Relaxed structures from a DFT study of an O vacancy near the interface of amorphous La2O3 on amorphous SiO2

They can include metastable forms and reference structures, such as a clean host or a free molecule. Learned potentials proposed many of the starting structures, and made any amorphous part.

A periodic cell (La36O123Si35, charge +1, net moment 1 μB), relaxed in r2SCAN:
194
Lattice="11 0 0 0 11 0 0 0 26.0342" pbc="T T T"
Si 1.305 3.769 0.017
O 0.973 7.954 0.134
O 5.585 8.123 0.214
La 1.29 0.665 0.456
O 7.358 10.821 0.496
O 2.734 3.48 0.763
O 9.913 0.394 0.854
La 8.686 2.999 0.854
O 0.106 3.204 0.925
La 10.226 6.536 0.974
O 2.995 10.147 1.065
La 2.919 7.456 1.439
O 6.088 3.464 1.557
O 8.87 4.956 2.292
O 5.359 10.768 2.342
O 1.063 6.192 2.362
O 9.411 8.171 2.471
La 7.2 9.137 2.482
La 6.543 5.515 2.825
O 1.247 0.691 2.858
O 4.186 5.989 2.895
O 8.542 2.059 2.957
La 2.739 4.197 3.24
La 10.034 0.06 3.364
La 6.28 1.728 3.456
O 2.69 8.439 3.511
La 3.23 10.698 3.451
O 3.744 2.28 4.142
O 6.393 7.641 4.052
La 0.154 7.48 4.274
O 7.84 10.348 4.326
La 9.56 3.928 4.362
O 6.867 4.185 4.541
O 0.99 3.981 4.762
O 10.336 1.692 5.04
La 4.049 7.296 5.047
O 10.766 9.561 5.081
La 1.573 1.79 5.556
O 3.623 5.068 5.582
O 9.823 5.929 5.63
O 6.406 1.618 5.716
O 2.881 10.743 5.909
O 1.758 7.436 6.108
La 7.558 8.548 6.082
La 5.349 3.611 6.286
La 8.548 1.002 6.416
La 1.509 5.222 6.846
O 5.361 8.225 6.869
La 1.22 9.575 7.051
O 8.801 3.086 7.547
O 1.639 2.826 7.614
O 7.431 10.364 7.596
La 4.911 10.483 7.794
O 10.563 0.263 7.902
La 8.799 5.621 7.9
O 8.797 7.923 7.977
O 6.279 4.934 8.083
O 5.063 1.994 8.312
O 10.953 5.221 8.622
O 2.839 9.758 8.635
O 2.948 5.386 8.85
La 10.652 2.646 9.076
La 4.871 6.827 9.097
La 7.078 2.893 9.298
La 9.269 9.846 9.264
La 3.22 2.923 9.389
O 5.297 9.143 9.775
O 8.895 1.378 10.1
O 8.52 4.553 10.152
La 1.194 6 10.489
O 0.199 8.707 10.602
O 1.155 3.624 10.691
O 2.565 1.182 10.852
La 2.684 9.762 10.889
O 3.209 7.267 11.114
O 6.118 6.595 11.158
O 4.167 3.786 11.527
O 8.483 9.845 11.504
O 6.523 2.374 11.598
La 6.346 8.886 11.755
La 8.034 5.352 12.165
La 8.543 1.159 12.314
Si 5.377 3.153 12.428
O 4.717 10.503 12.429
La 1.986 2.559 12.556
O 10.632 6.237 12.642
La 10.287 8.758 12.73
La 4.265 6.096 12.797
O 0.042 1.425 13.078
O 1.933 5.061 13.125
O 1.558 9.691 13.146
O 5.993 4.421 13.21
O 8.866 3.374 13.287
O 4.583 2.059 13.387
O 8.176 7.595 13.387
Si 4.705 0.45 13.71
Si 0.575 5.615 13.811
O 5.674 7.699 13.941
O 9.517 10.683 14.095
O 6.115 0.275 14.547
Si 10.627 0.767 14.517
O 3.347 0.2 14.564
Si 7.133 7.733 14.632
Si 2.071 10.182 14.583
O 10.808 4.476 14.69
Si 9.499 3.492 14.76
O 0.973 6.838 14.868
O 0.889 0.069 15.299
O 9.982 2.045 15.344
O 3.53 6.291 15.395
O 2.551 8.864 15.42
O 7.378 9.131 15.434
O 8.343 4.103 15.737
O 7.435 6.572 15.727
Si 2.247 7.319 15.739
Si 6.717 10.523 15.871
O 5.689 4.707 16.17
Si 7.272 5.122 16.394
O 7.804 0.459 16.624
Si 4.265 5.348 16.564
O 3.155 4.218 16.915
O 5.476 10.262 16.88
O 2.095 7.227 17.353
O 0.978 2.837 17.719
O 4.514 6.349 17.812
Si 8.278 1.161 17.996
O 7.615 5.166 17.993
O 9.887 1.319 18.121
Si 2.403 3.469 18.138
O 7.571 2.603 18.2
Si 3.367 7.362 18.369
O 3.915 8.858 18.444
Si 5.184 9.839 18.404
O 3.414 2.313 18.631
Si 10.764 2.525 18.756
O 9.782 3.812 18.933
Si 8.159 3.943 18.907
O 6.503 9.109 19.045
O 4.82 0.159 19.267
O 7.822 0.317 19.282
O 2 4.498 19.331
Si 3.744 1.23 19.779
O 2.96 6.868 19.826
Si 7.591 9.895 19.959
O 2.399 0.452 20.235
O 0.385 2.139 20.217
O 9.03 9.182 20.181
O 7.638 4.077 20.438
Si 2.547 5.464 20.492
O 4.366 2.064 21.032
Si 1.09 0.943 21.065
O 3.827 4.716 21.12
O 0.33 8.184 21.074
O 10.999 10.77 21.183
Si 10.232 9.357 21.269
O 6.872 10.166 21.375
O 1.497 5.898 21.656
Si 4.38 3.426 21.892
Si 7.441 3.812 22.009
Si 1.351 7.463 22.102
O 2.858 8.119 22.11
O 5.86 3.774 22.395
O 1.662 1.433 22.507
O 8.051 2.384 22.506
O 9.533 9.266 22.716
Si 6.303 10.142 22.847
O 8.069 5.008 22.882
O 4.739 9.749 22.984
O 3.504 3.214 23.252
Si 3.87 8.412 23.315
O 6.372 0.595 23.561
O 0.818 7.694 23.606
O 4.93 7.256 23.7
O 7.138 9.091 23.749
Si 2.457 2.047 23.778
Si 7.575 1.667 23.89
Si 8.703 8.693 23.948
O 8.851 7.116 24.139
Si 8.185 5.652 24.357
O 8.821 0.851 24.551
O 1.311 2.793 24.688
O 3.015 8.692 24.674
O 0.862 10.229 24.731
O 3.33 1.175 24.826
Si 1.32 8.722 24.803
O 7.006 2.703 24.965
O 6.695 5.874 25.049
Si 5.386 6.867 25.235
O 9.102 4.908 25.415
O 9.182 9.314 25.36
La 4.918 3.652 25.685
O 4.279 5.886 25.872
Si 8.817 10.83 25.857
La 4.895 10.499 26.006

A periodic cell (La36O123Si35, charge +2), relaxed in r2SCAN:
194
Lattice="11 0 0 0 11 0 0 0 26.0342" pbc="T T T"
O 1.03 8.127 0.131
O 6.764 10.46 0.056
O 5.514 7.9 0.334
La 0.325 10.706 0.355
Si 1.778 2.353 0.468
O 2.433 0.828 0.713
O 0.266 2.264 1.037
La 8.786 2.928 0.978
La 10.199 6.577 1.006
O 9.058 0.264 1.092
O 2.809 3.427 1.085
La 3.061 7.169 1.381
O 6.288 3.487 1.595
O 4.986 0.178 2.004
O 9.095 4.845 2.416
O 1.115 6.301 2.447
O 9.197 7.948 2.425
La 6.347 9.19 2.419
O 0.728 10.216 2.536
La 6.675 5.555 2.842
O 4.219 5.877 2.89
O 3.858 8.765 2.912
O 8.458 2.071 3.143
La 2.861 10.934 3.202
La 2.563 4.282 3.408
La 6.209 1.762 3.497
La 9.643 10.836 3.49
O 6.339 7.555 4.142
O 7.345 10.42 4.076
O 3.239 2.178 4.173
La 10.719 7.344 4.309
O 6.779 4.154 4.527
La 9.39 3.826 4.567
O 10.373 1.519 4.99
O 0.779 4.11 4.983
La 4.07 7.41 4.966
O 9.901 9.287 5.354
O 2.374 10.643 5.522
O 3.628 5.12 5.607
O 9.255 6.106 5.611
O 6.353 1.673 5.789
La 1.449 1.836 5.828
O 1.624 7.481 5.814
La 7.638 8.498 5.997
La 5.385 3.708 6.366
La 8.552 1.013 6.48
La 1.608 5.337 6.94
O 5.265 8.247 6.864
La 1.106 9.527 7.007
O 8.84 3.141 7.449
O 7.447 10.413 7.628
O 10.602 0.275 7.814
O 1.609 2.978 7.793
La 5.016 10.485 7.837
La 8.748 5.689 7.998
O 6.309 4.935 8.166
O 8.57 7.925 8.155
O 5.056 2.022 8.355
O 2.785 9.926 8.502
O 10.986 5.407 8.646
O 3.019 5.49 8.868
La 4.94 6.879 9.106
La 10.622 2.857 9.216
La 7.094 2.847 9.307
La 9.291 9.861 9.265
La 3.253 2.985 9.475
O 5.24 9.239 9.801
O 8.902 1.375 10.069
O 8.647 4.438 10.168
La 1.244 6.136 10.546
O 0.236 8.657 10.567
O 1.183 3.709 10.753
La 2.774 9.848 10.827
O 2.63 1.249 10.923
O 6.214 6.64 11.146
O 3.287 7.346 11.122
O 8.53 9.866 11.499
O 6.563 2.427 11.6
O 4.21 3.85 11.581
La 6.404 8.909 11.785
La 8.101 5.368 12.169
La 8.578 1.182 12.322
O 4.811 10.564 12.411
Si 5.435 3.207 12.455
La 2.028 2.62 12.629
O 10.679 6.268 12.649
La 10.342 8.785 12.727
La 4.323 6.145 12.814
O 0.079 1.446 13.047
O 1.997 5.131 13.127
O 1.63 9.727 13.071
O 6.072 4.479 13.216
O 8.913 3.394 13.29
O 4.66 2.11 13.417
O 8.246 7.606 13.397
Si 4.78 0.493 13.707
Si 0.629 5.651 13.818
O 5.754 7.721 13.947
O 9.559 10.706 14.071
O 3.4 0.238 14.522
O 6.187 0.301 14.547
Si 10.68 0.78 14.492
Si 2.142 10.199 14.518
O 10.882 4.476 14.665
Si 7.211 7.748 14.653
Si 9.56 3.505 14.761
O 1.014 6.87 14.873
O 0.947 0.063 15.244
O 10.045 2.054 15.326
O 2.644 8.872 15.325
O 3.586 6.294 15.387
O 7.451 9.157 15.432
O 8.419 4.12 15.746
Si 2.316 7.348 15.71
O 7.511 6.591 15.754
Si 6.769 10.539 15.88
O 5.767 4.729 16.171
Si 7.349 5.135 16.419
Si 4.322 5.333 16.55
O 7.83 0.465 16.679
O 3.238 4.161 16.842
O 5.503 10.26 16.849
O 2.158 7.308 17.317
O 1.052 2.803 17.679
O 4.528 6.316 17.817
O 7.694 5.139 18.016
Si 8.35 1.138 18.051
O 9.959 1.308 18.078
Si 2.502 3.393 18.068
O 7.636 2.571 18.304
Si 3.418 7.382 18.348
Si 5.297 9.831 18.389
O 3.495 2.216 18.543
O 4.033 8.845 18.469
Si 10.848 2.492 18.731
O 9.872 3.783 18.942
O 6.662 9.099 18.93
Si 8.249 3.932 18.951
O 4.955 0.138 19.282
O 2.145 4.428 19.267
O 7.995 0.264 19.353
Si 3.853 1.21 19.757
O 2.932 6.889 19.781
Si 7.713 9.812 19.949
O 0.472 2.06 20.176
O 2.526 0.42 20.255
O 9.142 9.096 20.264
Si 2.695 5.42 20.394
O 7.759 4.122 20.492
O 4.085 4.799 20.925
O 4.446 2.118 20.97
Si 1.191 0.896 21.056
O 0.475 8.085 21.148
O 0.129 10.687 21.197
Si 10.379 9.269 21.319
O 6.867 9.976 21.31
O 1.644 5.734 21.594
Si 4.458 3.503 21.805
Si 7.515 3.839 22.054
Si 1.5 7.268 22.09
O 3.001 7.95 22.17
O 5.928 3.755 22.415
O 1.708 1.446 22.496
O 8.153 2.427 22.568
O 9.738 9.125 22.801
Si 6.392 10.057 22.811
O 3.378 3.441 23.02
O 8.123 5.028 22.966
O 4.834 9.64 23.072
Si 4.049 8.243 23.337
O 6.453 0.559 23.381
O 1.011 7.331 23.643
Si 2.612 2.128 23.657
O 5.136 7.123 23.71
O 7.272 9.002 23.667
Si 7.568 1.65 23.869
Si 8.803 8.615 23.978
O 1.151 10.006 24.338
O 3.859 1.386 24.39
O 8.959 7.062 24.351
Si 8.273 5.576 24.472
O 8.718 0.745 24.613
Si 1.497 8.503 24.666
O 3.19 8.471 24.74
O 1.634 2.585 24.869
O 7.01 2.62 25.008
O 6.801 5.773 25.203
Si 5.454 6.714 25.275
O 9.167 9.354 25.4
O 9.202 4.808 25.51
La 4.958 3.516 25.815
O 4.276 5.723 25.768
La 4.458 10.7 25.757
Si 8.296 10.704 25.829

A periodic cell (La36O123Si35, charge +2), relaxed in r2SCAN:
194
Lattice="11 0 0 0 11 0 0 0 26.0342" pbc="T T T"
O 5.484 8.044 0.169
O 0.905 8.132 0.193
La 1.287 0.71 0.495
Si 1.362 3.861 0.539
O 7.331 10.812 0.485
La 10.06 6.727 0.673
O 9.884 0.398 0.836
La 8.676 3.014 0.78
O 1.199 5.45 0.85
O 3.001 10.141 1.009
O 2.811 3.323 1.097
O 0.142 3.042 1.231
La 2.959 7.332 1.222
O 6.142 3.431 1.47
O 8.971 5.064 2.14
O 5.335 10.652 2.324
O 9.441 8.208 2.402
La 7.155 9.108 2.45
La 6.6 5.52 2.748
O 4.252 6.098 2.78
O 1.234 0.479 2.884
O 8.627 2.134 2.93
La 9.993 0.034 3.326
O 2.356 8.164 3.324
La 3.424 3.971 3.402
La 3.2 10.481 3.394
La 6.365 1.654 3.509
La 10.167 3.82 3.912
O 6.46 7.598 4.055
O 5.956 4.054 4.188
O 7.761 10.454 4.201
O 3.858 1.856 4.267
La 0.083 7.56 4.287
O 1.406 3.824 4.559
O 10.49 1.679 4.973
La 4.018 7.32 4.999
O 10.438 9.423 5.223
O 10.127 5.642 5.468
La 1.73 1.628 5.569
O 3.719 5.165 5.639
O 6.742 1.893 5.74
O 2.761 10.461 5.832
O 1.717 7.391 6.063
La 7.602 8.617 6.067
La 8.739 1.048 6.434
La 5.383 3.605 6.426
La 1.558 5.138 6.774
O 5.365 8.247 6.814
La 1.19 9.432 7.169
O 1.761 2.768 7.581
O 7.485 10.396 7.558
O 8.972 3.014 7.708
O 10.643 0.229 7.949
La 8.923 5.542 7.861
O 8.869 7.876 7.88
La 4.956 10.397 7.87
O 6.418 4.927 8.038
O 5.122 1.95 8.334
O 0.052 5.216 8.593
O 2.864 9.679 8.666
O 3.029 5.335 8.831
La 10.793 2.51 9.13
La 4.925 6.793 9.112
La 7.193 2.854 9.335
La 9.248 9.812 9.286
La 3.286 2.895 9.423
O 5.434 9.093 9.726
O 8.964 1.345 10.159
O 8.517 4.614 10.152
La 1.245 5.957 10.479
O 0.198 8.782 10.585
O 1.208 3.63 10.708
O 2.491 1.169 10.833
La 2.588 9.754 10.93
O 3.224 7.271 11.113
O 6.111 6.587 11.188
O 4.169 3.781 11.548
O 8.471 9.824 11.512
O 6.534 2.377 11.609
La 6.331 8.879 11.797
La 8.039 5.368 12.186
La 8.544 1.147 12.367
Si 5.389 3.154 12.443
O 4.691 10.509 12.42
La 1.995 2.559 12.591
O 10.607 6.243 12.631
La 4.256 6.09 12.829
La 10.259 8.755 12.759
O 0.048 1.439 13.123
O 1.905 5.06 13.128
O 5.995 4.425 13.226
O 1.507 9.695 13.171
O 8.848 3.369 13.3
O 4.583 2.056 13.389
O 8.132 7.649 13.424
Si 4.685 0.445 13.713
Si 0.546 5.622 13.809
O 5.627 7.718 13.956
O 9.517 10.683 14.118
O 3.31 0.214 14.544
O 6.08 0.261 14.568
Si 10.62 0.775 14.558
Si 2.045 10.184 14.603
O 10.773 4.494 14.697
Si 7.078 7.758 14.668
Si 9.469 3.5 14.78
O 0.941 6.86 14.848
O 0.874 0.067 15.341
O 9.957 2.054 15.37
O 3.477 6.267 15.414
O 2.552 8.86 15.409
O 7.278 9.131 15.522
O 8.302 4.115 15.74
O 7.383 6.567 15.718
Si 2.213 7.321 15.738
Si 6.665 10.556 15.929
O 5.631 4.709 16.183
Si 7.216 5.126 16.393
O 7.805 0.472 16.631
Si 4.209 5.341 16.603
O 3.114 4.204 16.981
O 5.436 10.416 16.976
O 2.042 7.25 17.347
O 0.888 2.898 17.79
O 4.451 6.362 17.836
Si 8.216 1.209 18.007
O 7.546 5.211 17.991
O 7.508 2.657 18.137
O 9.818 1.359 18.211
Si 2.327 3.497 18.209
Si 3.313 7.402 18.363
O 3.868 8.895 18.404
Si 5.103 9.916 18.472
O 3.278 2.306 18.737
Si 10.678 2.587 18.831
Si 8.064 3.979 18.899
O 9.683 3.866 18.982
O 6.426 9.177 19.107
O 7.671 0.417 19.295
O 4.658 0.161 19.413
O 1.948 4.558 19.381
O 2.882 6.957 19.83
Si 3.647 1.294 19.936
Si 7.528 9.988 19.983
O 9.009 9.355 20.181
O 0.289 2.252 20.306
O 7.477 4.065 20.409
Si 2.485 5.559 20.515
O 2.325 0.608 20.57
O 4.346 2.192 21.103
O 3.791 4.851 21.146
O 0.288 8.335 21.102
Si 0.965 1.142 21.282
Si 10.181 9.497 21.307
O 6.84 10.214 21.427
O 10.905 10.931 21.382
O 1.415 5.998 21.665
Si 4.32 3.566 21.942
Si 7.359 3.823 21.986
Si 1.275 7.558 22.12
O 2.787 8.195 22.126
O 7.959 2.381 22.468
O 5.806 3.87 22.474
O 1.384 1.786 22.732
O 9.436 9.288 22.721
O 8.081 5.02 22.796
Si 6.249 10.154 22.881
O 4.686 9.771 23.045
O 3.415 3.419 23.288
Si 3.819 8.419 23.32
O 6.315 0.598 23.617
O 4.88 7.245 23.638
O 0.747 7.771 23.643
O 7.069 9.082 23.786
Si 7.538 1.669 23.87
Si 2.302 2.392 23.937
Si 8.639 8.697 23.947
O 8.834 7.119 24.163
Si 8.169 5.628 24.278
O 8.786 0.84 24.526
O 2.976 8.656 24.702
O 0.883 10.332 24.696
Si 1.282 8.816 24.817
O 3.2 1.421 24.892
O 7.008 2.724 24.94
O 1.373 3.285 24.973
O 6.698 5.869 24.983
Si 5.356 6.803 25.148
O 9.111 4.889 25.32
O 9.15 9.296 25.366
La 4.861 3.531 25.673
O 4.261 5.781 25.749
Si 8.79 10.832 25.844
La 4.876 10.488 25.983

A periodic cell (La36O123Si35), relaxed in r2SCAN:
194
Lattice="11 0 0 0 11 0 0 0 26.0342" pbc="T T T"
O 0.972 8.037 0.19
O 5.604 8.134 0.239
La 1.341 0.853 0.488
O 7.41 10.793 0.51
La 8.759 2.967 0.814
O 2.713 3.324 0.799
O 9.96 0.4 0.851
O 0.113 3.188 0.908
La 10.341 6.415 0.908
O 3.021 10.24 1.085
La 2.924 7.403 1.422
O 6.028 3.423 1.587
O 8.878 4.933 2.259
O 1.082 6.193 2.434
O 5.405 10.743 2.368
O 9.452 8.14 2.48
La 7.266 9.1 2.474
La 6.536 5.478 2.769
O 1.294 0.784 2.942
O 8.556 2.039 2.94
O 4.177 5.938 2.907
La 2.729 4.128 3.187
La 10.077 0.065 3.338
La 6.292 1.726 3.416
La 3.258 10.677 3.448
O 2.741 8.427 3.476
O 6.404 7.61 4.034
O 3.794 2.297 4.196
La 0.138 7.489 4.227
La 9.573 3.913 4.316
O 7.917 10.282 4.369
O 6.876 4.175 4.52
O 0.997 3.928 4.746
O 10.316 1.688 5.045
La 4.046 7.252 5.018
O 10.942 9.624 5.01
La 1.564 1.752 5.528
O 3.61 5.053 5.616
O 9.862 5.889 5.637
O 6.407 1.583 5.699
O 2.951 10.724 5.943
O 1.763 7.418 6.091
La 7.52 8.517 6.075
La 5.326 3.574 6.23
La 8.53 0.974 6.387
La 1.478 5.205 6.797
O 5.342 8.193 6.873
La 1.245 9.547 7.023
O 1.626 2.806 7.604
O 8.787 3.063 7.553
O 7.415 10.339 7.596
La 4.889 10.482 7.759
O 10.556 0.228 7.894
La 8.795 5.598 7.864
O 8.813 7.904 7.949
O 6.258 4.918 8.075
O 5.046 1.976 8.298
O 10.936 5.199 8.606
O 2.841 9.721 8.638
O 2.921 5.389 8.854
La 10.647 2.622 9.045
La 4.853 6.813 9.065
La 9.259 9.828 9.238
La 7.061 2.89 9.266
La 3.211 2.933 9.357
O 5.284 9.127 9.775
O 8.892 1.367 10.091
O 8.5 4.554 10.14
La 1.173 5.995 10.458
O 0.19 8.675 10.6
O 1.144 3.616 10.679
O 2.564 1.174 10.828
La 2.692 9.749 10.876
O 3.191 7.263 11.123
O 6.102 6.58 11.151
O 4.156 3.781 11.517
O 8.477 9.832 11.494
O 6.515 2.376 11.583
La 6.337 8.87 11.734
La 8.019 5.343 12.144
La 8.533 1.153 12.289
Si 5.369 3.149 12.414
O 4.722 10.495 12.433
La 1.981 2.548 12.526
O 10.63 6.231 12.639
La 10.28 8.749 12.713
La 4.25 6.087 12.784
O 0.025 1.434 13.07
O 1.923 5.039 13.146
O 1.547 9.705 13.136
O 5.98 4.414 13.206
O 8.847 3.369 13.283
O 4.579 2.054 13.376
O 8.171 7.582 13.386
Si 4.704 0.448 13.708
Si 0.564 5.609 13.813
O 5.665 7.688 13.935
O 9.51 10.682 14.088
Si 10.613 0.773 14.506
O 3.342 0.201 14.559
O 6.11 0.285 14.555
Si 7.123 7.726 14.624
Si 2.059 10.193 14.572
O 10.775 4.489 14.7
Si 9.476 3.492 14.755
O 0.963 6.836 14.869
O 0.881 0.085 15.289
O 9.964 2.047 15.339
O 3.521 6.311 15.399
O 2.53 8.875 15.415
O 7.367 9.128 15.423
O 8.313 4.094 15.733
O 7.421 6.573 15.733
Si 2.233 7.33 15.738
Si 6.707 10.517 15.871
O 5.665 4.719 16.179
Si 7.254 5.122 16.395
O 7.794 0.436 16.647
Si 4.248 5.373 16.574
O 3.127 4.257 16.933
O 5.457 10.253 16.867
O 2.084 7.252 17.354
O 0.966 2.862 17.726
O 4.5 6.375 17.821
Si 8.273 1.154 18.01
O 7.597 5.158 17.994
O 9.883 1.323 18.12
O 7.559 2.594 18.199
Si 2.385 3.5 18.158
Si 3.349 7.384 18.38
Si 5.179 9.854 18.401
O 3.906 8.878 18.464
O 3.409 2.347 18.628
Si 10.754 2.532 18.76
O 9.763 3.813 18.934
Si 8.14 3.936 18.911
O 6.507 9.126 19.025
O 4.827 0.19 19.246
O 7.832 0.322 19.31
O 1.973 4.521 19.357
Si 3.747 1.256 19.77
O 2.928 6.893 19.833
Si 7.596 9.886 19.963
O 2.402 0.468 20.206
O 0.382 2.148 20.215
O 9.041 9.173 20.166
O 7.618 4.062 20.438
Si 2.53 5.49 20.518
O 4.366 2.089 21.02
Si 1.099 0.951 21.056
O 3.832 4.744 21.103
O 0.342 8.187 21.098
O 0.009 10.773 21.144
Si 10.243 9.363 21.259
O 6.865 10.115 21.377
O 1.501 5.923 21.7
Si 4.365 3.45 21.891
Si 7.426 3.816 22.018
Si 1.354 7.489 22.158
O 2.871 8.118 22.154
O 5.847 3.787 22.396
O 1.679 1.429 22.488
O 8.039 2.396 22.526
O 9.534 9.303 22.699
O 8.059 5.033 22.856
Si 6.33 10.095 22.865
O 4.766 9.717 23.021
O 3.468 3.247 23.226
Si 3.875 8.401 23.371
O 6.416 0.551 23.561
O 0.817 7.788 23.648
O 7.17 9.031 23.745
Si 2.444 2.063 23.781
O 4.911 7.225 23.754
Si 7.573 1.661 23.909
Si 8.749 8.681 23.94
O 8.947 7.105 24.105
Si 8.228 5.663 24.335
O 8.841 0.878 24.571
O 1.311 2.766 24.702
O 3.028 8.712 24.726
O 3.392 1.207 24.787
O 0.915 10.325 24.771
Si 1.329 8.81 24.862
O 6.966 2.673 24.982
O 6.776 5.942 25.055
Si 5.435 6.862 25.275
O 9.232 9.323 25.336
O 9.127 4.867 25.364
La 4.829 3.58 25.715
Si 8.865 10.829 25.858
Si 1.3 3.945 26.027
O 4.382 5.853 25.957
La 4.903 10.511 26.028

A periodic cell (La36O123Si35, charge +1, net moment 1 μB), relaxed in r2SCAN:
194
Lattice="11 0 0 0 11 0 0 0 26.0342" pbc="T T T"
O 0.975 8.026 0.072
O 6.813 10.445 0.118
O 5.513 7.926 0.341
La 0.451 10.642 0.404
Si 1.716 2.436 0.466
O 2.428 0.966 0.768
O 0.211 2.327 1.042
La 8.776 2.897 0.962
O 2.715 3.565 1.04
La 10.214 6.543 1.014
O 9.151 0.242 1.092
La 3.068 7.346 1.39
O 6.23 3.491 1.619
O 5.033 0.187 2.054
O 9.092 4.819 2.396
O 9.209 7.917 2.439
O 1.127 6.382 2.482
La 6.362 9.203 2.459
O 0.731 10.161 2.62
La 6.673 5.572 2.829
O 4.256 5.95 2.907
O 8.45 2.065 3.143
O 3.967 8.782 3.115
La 2.91 10.901 3.161
La 2.608 4.364 3.353
La 6.179 1.788 3.503
La 9.658 10.873 3.489
O 3.338 2.241 4.115
O 7.38 10.41 4.135
O 6.411 7.535 4.195
La 10.762 7.409 4.297
La 9.42 3.85 4.531
O 6.804 4.179 4.537
O 0.812 4.152 4.931
O 10.417 1.556 4.986
La 4.127 7.41 5.01
O 9.928 9.343 5.397
O 2.43 10.713 5.544
O 3.633 5.112 5.626
O 9.338 6.112 5.627
La 1.538 1.906 5.728
O 6.361 1.678 5.81
O 1.649 7.528 5.846
La 7.676 8.511 6.001
La 8.561 1.014 6.443
La 5.398 3.72 6.354
La 1.599 5.365 6.909
O 5.318 8.256 6.922
La 1.125 9.601 6.979
O 8.842 3.125 7.469
O 1.639 2.98 7.745
O 7.471 10.447 7.659
La 5.035 10.498 7.838
O 10.591 0.326 7.873
La 8.763 5.688 7.987
O 6.31 4.941 8.17
O 8.573 7.923 8.182
O 5.066 2.021 8.369
O 2.803 9.914 8.507
O 10.991 5.391 8.633
O 3.016 5.503 8.863
La 4.949 6.888 9.09
La 10.646 2.791 9.15
La 7.109 2.846 9.299
La 9.293 9.874 9.264
La 3.26 3.002 9.443
O 5.244 9.249 9.819
O 8.92 1.385 10.101
O 8.629 4.457 10.168
La 1.236 6.119 10.519
O 0.245 8.653 10.586
O 1.185 3.694 10.724
La 2.777 9.836 10.815
O 2.633 1.245 10.893
O 3.28 7.345 11.124
O 6.207 6.645 11.154
O 8.535 9.866 11.511
O 6.567 2.419 11.601
O 4.214 3.844 11.57
La 6.406 8.912 11.784
La 8.101 5.366 12.157
La 8.585 1.185 12.327
Si 5.437 3.202 12.447
O 4.806 10.559 12.424
La 2.028 2.608 12.589
O 10.668 6.253 12.638
La 10.348 8.781 12.725
La 4.322 6.14 12.791
O 0.083 1.446 13.063
O 1.988 5.113 13.117
O 1.629 9.743 13.074
O 6.069 4.473 13.211
O 8.911 3.397 13.302
O 4.657 2.109 13.414
O 8.247 7.603 13.412
Si 4.778 0.495 13.713
Si 0.622 5.64 13.803
O 5.747 7.714 13.951
O 9.564 10.701 14.087
O 3.402 0.24 14.537
Si 10.683 0.779 14.504
Si 2.143 10.203 14.521
O 6.183 0.306 14.557
O 10.875 4.486 14.679
Si 7.203 7.742 14.657
Si 9.559 3.506 14.769
O 1.014 6.873 14.844
O 0.95 0.061 15.259
O 10.045 2.055 15.336
O 2.65 8.867 15.315
O 3.578 6.277 15.369
O 7.435 9.151 15.443
Si 2.315 7.341 15.686
O 8.418 4.115 15.762
O 7.496 6.586 15.765
Si 6.757 10.535 15.887
O 5.76 4.709 16.162
Si 7.338 5.126 16.422
Si 4.311 5.311 16.529
O 7.816 0.456 16.695
O 3.231 4.134 16.819
O 5.487 10.262 16.853
O 2.148 7.295 17.292
O 1.031 2.787 17.66
O 4.516 6.294 17.796
Si 2.488 3.366 18.043
O 7.668 5.129 18.024
Si 8.329 1.129 18.069
O 9.937 1.298 18.088
O 7.616 2.563 18.321
Si 3.407 7.363 18.325
Si 5.282 9.819 18.389
O 3.47 2.179 18.519
O 4.026 8.823 18.452
Si 10.832 2.488 18.723
O 9.856 3.781 18.925
O 6.651 9.091 18.924
Si 8.232 3.927 18.962
O 2.138 4.404 19.237
O 4.926 0.115 19.292
O 7.97 0.257 19.37
O 2.913 6.865 19.749
Si 3.821 1.191 19.754
Si 7.7 9.794 19.955
O 0.458 2.066 20.166
O 9.137 9.082 20.239
O 2.491 0.409 20.252
Si 2.673 5.399 20.368
O 7.761 4.119 20.505
O 4.058 4.785 20.914
O 4.411 2.112 20.954
Si 1.16 0.897 21.056
O 0.499 8.107 21.099
O 0.086 10.697 21.184
Si 10.372 9.258 21.3
O 6.861 9.927 21.319
O 1.602 5.721 21.543
Si 4.425 3.49 21.803
Si 1.502 7.26 22.045
Si 7.49 3.836 22.069
O 3.027 7.887 22.132
O 5.899 3.744 22.394
O 1.666 1.449 22.491
O 8.127 2.429 22.588
O 9.73 9.081 22.772
Si 6.385 10.031 22.824
O 3.343 3.431 23.01
O 8.075 5.037 22.978
O 4.831 9.595 23.062
Si 4.056 8.188 23.322
O 6.446 0.541 23.365
O 0.986 7.319 23.579
Si 2.572 2.12 23.664
O 5.161 7.09 23.719
O 7.281 8.997 23.686
Si 7.532 1.643 23.887
Si 8.814 8.605 23.984
O 1.171 9.969 24.334
O 3.802 1.362 24.382
O 8.957 7.052 24.363
Si 8.26 5.572 24.488
O 8.695 0.769 24.641
Si 1.49 8.453 24.64
O 3.172 8.377 24.697
O 1.581 2.608 24.854
O 6.948 2.621 25.005
O 6.807 5.782 25.25
Si 5.453 6.719 25.304
O 9.213 9.363 25.378
O 9.198 4.779 25.496
La 4.899 3.516 25.84
O 4.276 5.741 25.814
La 4.419 10.661 25.797
Si 8.338 10.695 25.853
